DFT results

Task: estimate the rVV10 result for selenium on the chlorine site in orthorhombic Cd1 Cl2 S1 Sn1 [Cmcm] (1 out of 12).
Answer: M$_{tot}$ per cell 1 μB and maximum local spin moment 0.285 μB

Task: estimate the SOGGA result for the $\mathrm{Lu_{Sc}}$ defect in BaSc$_{2}$Ni$_{9}$ [R-3m, No. 166] (12.5% Lu-doped) (remark: doubtful).
Answer: M$_{tot}$ per cell 3.497 μB

Task: estimate the DFT (r2SCAN) result for Au substituting for Zn (site 1 of 4) in Cd3HgZn4S8 [Pm] (1 in 8) (remark: doubtful: the moment doesn't fit the electron count, so bands are partly filled on this k-mesh).
Answer: M$_{tot}$ per cell 0.728 μB and maximum local spin moment 0.176 μB

Task: estimate the r²SCAN+rVV10 result for the $\mathrm{Bi_{Sn}}$ defect (4-fold site) in Sn$_{2}$GeSi$_{3}$N$_{8}$ [R3m, No. 160] (1 in every 4 substituted).
Answer: M$_{tot}$ per cell 0.952 μB and maximum local spin moment 0.300 μB

Task: estimate the DFT-LDA result for the $\mathrm{Va_{H}}$ (q = 0) defect (site 2 of 2) in β-RbSiH$_{3}$ (supercell of 30 atoms).
Answer: M$_{tot}$ per cell 1 μB and maximum local spin moment 0.531 μB

Task: estimate the DFT (r2SCAN) result for Ti substituting for Sc in YScIn2N4 [P2/m] (1 in 4) (remark: doubtful).
Answer: M$_{tot}$ per cell 1 μB and maximum local spin moment 0.738 μB

Task: estimate the DFT (r2SCAN) result for the $\mathrm{Ge_{B}}$ defect in SrB$_{2}$PtO$_{6}$ [R-3, No. 148] (25% Ge-doped).
Answer: M$_{tot}$ per cell 1 μB and maximum local spin moment 0.167 μB

Task: estimate the DFT (r2SCAN) result for iridium on the nickel site in orthorhombic Ba1 Ni1 O2 [Cmcm] (12.5% Ir doping).
Answer: M$_{tot}$ per cell 1 μB and maximum local spin moment 0.355 μB